Calculated properties

Calculations on the band of the C-H stretch of CH3 bonded to N (the lower in wavenumber of 2 such; 3 modes per cell) at the reacting site after the step N-H* + Hf(NMe2)4 → N-Hf(NMe2)3* + HNMe2 on (10-10)-oriented β-Si₃N₄ with 4.5 NH₂ and 4.5 NH surface species per nm² (A_cell = 1.3 nm²) with r2SCAN+rVV10 (remark: such values missed their lab check in r2SCAN+rVV10; the product may have lower forms) yield a harmonic wavenumber of the band's lowest mode of 2872 cm-1 and a harmonic wavenumber of the band's highest mode of 2920 cm-1.
With r2SCAN+rVV10, we obtain for the band of the bend of SiH bonded to three Si (4 modes per cell) beside the reacting site before the step SiH2Cl2(g) → SiHCl2* + H* (at two bonded surface atoms (bare Si and bare Si)) on otherwise H-covered Si(110) (1.3 nm² cell) a harmonic wavenumber of the band's lowest mode of 606 cm-1 and a harmonic wavenumber of the band's highest mode of 650 cm-1.
With r2SCAN+rVV10, we obtain for the band of the Si-O stretch of OH bonded to Si (the lower in wavenumber of 2 such; 11 modes per cell) on 4H-SiC(0001) passivated with one OH group per surface silicon (A_cell = 1.0 nm²) (remark: an idealized termination) a harmonic wavenumber of the band's lowest mode of 839 cm-1 and a harmonic wavenumber of the band's highest mode of 868 cm-1.
Calculations on the band of the symmetric N-C stretch of CH3 bonded to N (the higher in wavenumber of 2 such; 3 modes per cell) at the reacting site after the step Hf(NMe2)4 → Hf(NMe2)3* + NMe2* on bare AlN(10-10) (A_cell = 0.9 nm²) with r2SCAN+rVV10 (remark: the product may have lower forms) yield a harmonic wavenumber of the band's lowest mode of 935 cm-1, a harmonic wavenumber of the band's highest mode of 958 cm-1, a harmonic wavenumber (as seen by a field normal to the surface) of 956 cm-1 and a harmonic wavenumber (as seen by a field parallel to the surface) of 947 cm-1.
With r2SCAN+rVV10, we obtain for the band of the antisymmetric Si-C stretch of CH3 bonded to Si (mixed with the motion of the slab's own bonds; rock of CH3 bonded to Si; 2 modes per cell) at the reacting site before the step O-SiMe3* + MoO2Cl2 → O-MoO2Cl* + SiMe3Cl (earlier: SiMe3(NMe2) binds at O-H and loses NMe2 as HNMe2) on α-cristobalite SiO₂(101) with a single-silanol density of 4.9 nm⁻² (A_cell = 1.6 nm²) (remark: such values missed their lab check in r2SCAN+rVV10; less sure, as it couples to atoms that were held) a harmonic wavenumber of the band's lowest mode of 688 cm-1 and a harmonic wavenumber of the band's highest mode of 692 cm-1.
With r2SCAN+rVV10, we obtain for the band of the antisymmetric Si-C stretch of CH3 bonded to Si (mixed with the rock of CH3 bonded to Si; 2 modes per cell) at the reacting site after the step O-H* + SiMe3(NMe2) → O-SiMe3* + HNMe2 on hydroxylated monoclinic HfO2(-111), with 2.3 terminal OH and 2.3 bridging OH per nm² (1.3 nm² cell) (remark: such values missed their lab check in r2SCAN+rVV10; the product may have lower forms) a harmonic wavenumber of the band's lowest mode of 683 cm-1 and a harmonic wavenumber of the band's highest mode of 687 cm-1.
With r2SCAN+rVV10, we obtain for the band of the bend of CH bonded to two C and Ru (the 6th highest in wavenumber of 7 such; 3 modes per cell) at the reacting site after the step RuCp2 → Ru(C5H5)* + C5H5* on clean (0001) surface of ruthenium (A_cell = 1.0 nm²) (remark: such values missed their lab check in r2SCAN+rVV10; the product may have lower forms) a harmonic wavenumber of the band's lowest mode of 875 cm-1 and a harmonic wavenumber of the band's highest mode of 881 cm-1.